Calculated properties

compound	space group	theory	volume [Å³/atom]
CaMgCu	#107	TM	21.6